hafnium silver carbide (Hf2AgC) [No. 63] was studied in r²SCAN, where its reflectance (450 nm) equals 41 %, its reflectance (550 nm) equals 51 %, its reflectance (633 nm) equals 55 % and its reflectance (650 nm) equals 55 %. Within r²SCAN, niobium tin carbide MAX phase is found to have a reflectance (450 nm) of 47 %, a reflectance (550 nm) of 44 %, a reflectance (633 nm) of 51 % and a reflectance (650 nm) of 53 %. Within r²SCAN, Sc4RuIn3 [P4/mmm] is found to have a reflectance (450 nm) of 50 %, a reflectance (550 nm) of 52 %, a reflectance (633 nm) of 52 % and a reflectance (650 nm) of 52 %. LaIrSn [P-62m] was studied in r²SCAN, where its reflectance (450 nm) equals 51 %, its reflectance (550 nm) equals 47 %, its reflectance (633 nm) equals 49 % and its reflectance (650 nm) equals 47 %. copper cobalt chromium sulfide (CuCoCr4S8) [No. 216] was studied in r²SCAN, where its reflectance (450 nm) equals 35 %, its reflectance (550 nm) equals 31 %, its reflectance (633 nm) equals 24 % and its reflectance (650 nm) equals 24 %. Within r2SCAN+rVV10, SnTe2 [I4/mmm] is found to have a reflectance (450 nm) of 63 %, a reflectance (550 nm) of 63 %, a reflectance (633 nm) of 59 % and a reflectance (650 nm) of 57 %. Within r²SCAN, BaCaZn10 [Pmmm] is found to have a reflectance (450 nm) of 68 %, a reflectance (550 nm) of 67 %, a reflectance (633 nm) of 63 % and a reflectance (650 nm) of 64 %. Within r²SCAN, intermetallic Cu2In2Sn [No. 15] is found to have a reflectance (450 nm) of 76 %, a reflectance (550 nm) of 79 %, a reflectance (633 nm) of 79 % and a reflectance (650 nm) of 78 %. Within r²SCAN, LaMoPO [P4/nmm] is found to have a reflectance (450 nm) of 37 %, a reflectance (550 nm) of 45 %, a reflectance (633 nm) of 44 % and a reflectance (650 nm) of 43 %. Within r²SCAN, intermetallic Mg2Ir2Sn [No. 71] is found to have a reflectance (450 nm) of 43 %, a reflectance (550 nm) of 46 %, a reflectance (633 nm) of 52 % and a reflectance (650 nm) of 53 %. Within r²SCAN, lanthanum molybdenum carbide (La2MoC2) [No. 136] is found to have a reflectance (450 nm) of 46 %, a reflectance (550 nm) of 51 %, a reflectance (633 nm) of 52 % and a reflectance (650 nm) of 52 %. Within r²SCAN, Sr2AgAu4Al3 [P-4m2] is found to have a reflectance (450 nm) of 68 %, a reflectance (550 nm) of 72 %, a reflectance (633 nm) of 76 % and a reflectance (650 nm) of 76 %. Within r²SCAN, intermetallic Y2ScIn2 [No. 71] is found to have a reflectance (450 nm) of 38 %, a reflectance (550 nm) of 44 %, a reflectance (633 nm) of 51 % and a reflectance (650 nm) of 52 %. bismuth iodide (Bi9I2) [No. 11] was studied in r2SCAN+rVV10, where its reflectance (450 nm) equals 64 %, its reflectance (550 nm) equals 57 %, its reflectance (633 nm) equals 54 % and its reflectance (650 nm) equals 53 %. Within r²SCAN, zirconium zinc silicide (ZrZn2Si) [No. 123] is found to have a reflectance (450 nm) of 57 %, a reflectance (550 nm) of 51 %, a reflectance (633 nm) of 51 % and a reflectance (650 nm) of 50 %. Within r²SCAN, intermetallic Zr2AuZn [No. 123] is found to have a reflectance (450 nm) of 50 %, a reflectance (550 nm) of 50 %, a reflectance (633 nm) of 54 % and a reflectance (650 nm) of 56 %. Within r²SCAN, intermetallic Y6Ag5Au [No. 65] is found to have a reflectance (450 nm) of 33 %, a reflectance (550 nm) of 39 %, a reflectance (633 nm) of 52 % and a reflectance (650 nm) of 55 %. Within r²SCAN, tantalum zinc carbide (Ta2ZnC) [No. 194] is found to have a reflectance (450 nm) of 41 %, a reflectance (550 nm) of 51 %, a reflectance (633 nm) of 53 % and a reflectance (650 nm) of 53 %. Within r²SCAN, Lu2ReC2 [Pnma] is found to have a reflectance (450 nm) of 45 %, a reflectance (550 nm) of 43 %, a reflectance (633 nm) of 43 % and a reflectance (650 nm) of 43 %. intermetallic BaNi2In2 [No. 129] was studied in r²SCAN, where its reflectance (450 nm) equals 50 %, its reflectance (550 nm) equals 58 %, its reflectance (633 nm) equals 59 % and its reflectance (650 nm) equals 60 %. palladium gold arsenide (Pd8AuAs2) [No. 12] was studied in r²SCAN, where its reflectance (450 nm) equals 53 %, its reflectance (550 nm) equals 55 %, its reflectance (633 nm) equals 57 % and its reflectance (650 nm) equals 58 %. scandium iridium germanide (Sc2Ir3Ge) [No. 166] was studied in r²SCAN, where its reflectance (450 nm) equals 54 %, its reflectance (550 nm) equals 59 %, its reflectance (633 nm) equals 58 % and its reflectance (650 nm) equals 60 %. magnesium palladium copper boride (Mg2Pd4Cu2B) [No. 139] was studied in r²SCAN, where its reflectance (450 nm) equals 48 %, its reflectance (550 nm) equals 61 %, its reflectance (633 nm) equals 62 % and its reflectance (650 nm) equals 61 %. intermetallic Rh3Ir2Zn [No. 123] was studied in r²SCAN, where its reflectance (450 nm) equals 72 %, its reflectance (550 nm) equals 77 %, its reflectance (633 nm) equals 75 % and its reflectance (650 nm) equals 74 %. Sc6GaAs2 [P-62m] was studied in r²SCAN, where its reflectance (450 nm) equals 36 %, its reflectance (550 nm) equals 48 %, its reflectance (633 nm) equals 50 % and its reflectance (650 nm) equals 48 %. Within r²SCAN, intermetallic Mg2Pd3Zn [No. 65] is found to have a reflectance (450 nm) of 51 %, a reflectance (550 nm) of 59 %, a reflectance (633 nm) of 67 % and a reflectance (650 nm) of 69 %. Zr3Ni5 [Cmcm] was studied in r²SCAN, where its reflectance (450 nm) equals 55 %, its reflectance (550 nm) equals 60 %, its reflectance (633 nm) equals 60 % and its reflectance (650 nm) equals 60 %. Within r²SCAN, MgZn2-type SmOs2 is found to have a reflectance (450 nm) of 59 %, a reflectance (550 nm) of 61 %, a reflectance (633 nm) of 65 % and a reflectance (650 nm) of 65 %. Within r²SCAN, Sr2Ca [I4/mmm] is found to have a reflectance (450 nm) of 59 %, a reflectance (550 nm) of 75 %, a reflectance (633 nm) of 75 % and a reflectance (650 nm) of 74 %. Within r²SCAN, intermetallic PaPuGa6 [No. 187] is found to have a reflectance (450 nm) of 52 %, a reflectance (550 nm) of 58 %, a reflectance (633 nm) of 60 % and a reflectance (650 nm) of 60 %. intermetallic Sc2AgZn2 [No. 127] was studied in r²SCAN, where its reflectance (450 nm) equals 61 %, its reflectance (550 nm) equals 47 %, its reflectance (633 nm) equals 54 % and its reflectance (650 nm) equals 56 %. intermetallic Zr2Nb2Pd [No. 139] was studied in r²SCAN, where its reflectance (450 nm) equals 59 %, its reflectance (550 nm) equals 62 %, its reflectance (633 nm) equals 64 % and its reflectance (650 nm) equals 64 %.